SiHMe3 adsorbed on fluorinated bixbyite In2O3(111), with 3.4 bridging F per nm², 0.56 intact molecules per nm² by r2SCAN+rVV10 (remark: at best metastable, as a reacted form is lower in r2SCAN+rVV10) => surface preparation energy (distortion to the adsorption geometry) 0.06 eV, E(adsorbate in adsorbed geometry) − E(relaxed free adsorbate) 0.06 eV, interaction energy between the distorted adsorbate and distorted surface -1.00 eV, E_ads,nl (nonlocal dispersion part of the adsorption energy) -0.36 eV
SiMe3(NMe2) adsorbed on GaN(10-10), with one NH2 on each top Ga and one H on each top N, coverage 1.01 per nm², intact by r2SCAN+rVV10 => surface preparation energy (distortion to the adsorption geometry) 0.02 eV, E(adsorbate in adsorbed geometry) − E(relaxed free adsorbate) 0.01 eV, interaction energy between the distorted adsorbate and distorted surface -0.64 eV, E_ads,nl (nonlocal dispersion part of the adsorption energy) -0.40 eV
Cl₂ on Ge(100)(2×1) with a single OH and a single H on each dimer, the OH groups aligned on one side of the row, 0.78 intact molecules per nm² by r2SCAN+rVV10 (remark: at best metastable, as a reacted form is lower in r2SCAN+rVV10) => surface preparation energy (distortion to the adsorption geometry) 0.07 eV, E(adsorbate in adsorbed geometry) − E(relaxed free adsorbate) 0.04 eV, interaction energy between the distorted adsorbate and distorted surface -0.59 eV, E_ads,nl (nonlocal dispersion part of the adsorption energy) -0.16 eV, ΔZPE_ads 0.02 eV, highest harmonic wavenumber of the adsorbate 434 cm^-1
SiMe3(NMe2) adsorbed on Si(100)-(2×1), with one Br on each dimer atom, 0.85 intact molecules per nm² by r2SCAN+rVV10 => surface preparation energy (distortion to the adsorption geometry) 0.00 eV, E(adsorbate in adsorbed geometry) − E(relaxed free adsorbate) 0.00 eV, interaction energy between the distorted adsorbate and distorted surface -0.54 eV, E_ads,nl (nonlocal dispersion part of the adsorption energy) -0.35 eV
O₂ adsorbed on the bare a-Al₂O₃ surface (a = amorphous), 0.90 intact molecules per nm² by r2SCAN+rVV10 (remark: one small patch, and a learned potential made the glass) => surface preparation energy (distortion to the adsorption geometry) 0.05 eV, E(adsorbate in adsorbed geometry) − E(relaxed free adsorbate) 0.00 eV, interaction energy between the distorted adsorbate and distorted surface -0.31 eV, E_ads,nl (nonlocal dispersion part of the adsorption energy) -0.08 eV, ΔZPE_ads 0.03 eV, highest harmonic wavenumber of the adsorbate 1572 cm^-1
H2 adsorbed on bare rutile TiO2(110), coverage 0.87 per nm², intact by r2SCAN+rVV10 => surface preparation energy (distortion to the adsorption geometry) 0.01 eV, E(adsorbate in adsorbed geometry) − E(relaxed free adsorbate) 0.00 eV, interaction energy between the distorted adsorbate and distorted surface -0.21 eV, E_ads,nl (nonlocal dispersion part of the adsorption energy) -0.06 eV, ΔZPE_ads 0.10 eV, highest harmonic wavenumber of the adsorbate 4282 cm^-1
RuCp2 adsorbed on GaAs(100)-(2×2), ending in As-S pairs, 0.78 intact molecules per nm² by r2SCAN+rVV10 => surface preparation energy (distortion to the adsorption geometry) 0.00 eV, E(adsorbate in adsorbed geometry) − E(relaxed free adsorbate) 0.02 eV, interaction energy between the distorted adsorbate and distorted surface -0.67 eV, E_ads,nl (nonlocal dispersion part of the adsorption energy) -0.50 eV